## Eu<sub>2</sub>PbI<sub>6</sub> in No. 166
r²SCAN+rVV10 shifted to the HSE06 gap results
refractive index at 589 nm (E ⊥ c): 2.16
refractive index for 589 nm light polarised parallel to the c-axis: 2.06